* orthorhombic GaMg<sub>5</sub>Ni<sub>6</sub> (space group #71): r²SCAN Ni 3d partial density of states at the Fermi level per eV per Ni atom 0.39, Ga 4s partial density of states at the Fermi level per eV per Ga atom 0.046, Ga 4p partial density of states at the Fermi level per eV per Ga atom 0.36